compound & symmetry & system & functional & remark & ΔE_sub [eV] \\
\hline
TaHfCN & P3m1, trigonal & Si on the C site, substitution level 1/9 & r2SCAN+rVV10 & - & 4.6 \\
Zr3NiCu2Al3 & P31m & Fe substituting for Cu, 1 in 6 & DFT-HSE06 & - & 1.4 \\
KS & P-62m & P substituting for S (site 1 of 2), 1 in 18 & DFT (LDA) & doubtful: it includes the strain energy of another functional's geometry & 2.1 \\
Al6CoLa & P4/mmm, tetragonal & Zn on the Al site (5-fold site), substitution level 1/24 & DFT-HSE06 & doubtful: it includes the strain energy of another functional's geometry & 0.0 \\
4H-silicon carbide & - & P on the C site (site 2 of 2), substitution level 1/16 & rSCAN & doubtful & 3.2 \\
V3Ti5C2N2 & Cm, monoclinic & Si on the C site (next to 3 Ti and 3 V), substitution level 1/4 & MS-B86bl & doubtful: it includes the strain energy of another functional's geometry & 3.0 \\
Al3Ni2Ru & P-3m1, trigonal & Si on the Al site (next to 6 Ni and 2 Ru), substitution level 1/18 & DFT-HSE06 & - & 0.5 \\
MgNi2Si2 & I4/mmm & In substituting for Si, 1 in 10 & DFT-PBEsol & - & 1.6 \\
Mg4Zn3 & P6/mmm & Ag substituting for Mg (14-fold site), 1 in 24 & r2SCAN+D3(BJ)-ATM & - & -0.1 \\
AlFe2Ge & Fm-3m, cubic & Zn on the Fe site, substitution level 1/16 & SevenNet-l3i5 (machine-learned potential) & - & 1.2 \\
tetragonal palladium sulfide & - & Li on the Pd site (site 3 of 3), substitution level 1/16 & DFT-r2SCAN & - & -0.4 \\
Y2Au3Ga4Al & C222 & Zr substituting for Y, 1 in 6 & optB88-vdW & doubtful: it includes the strain energy of another functional's geometry & 1.3 \\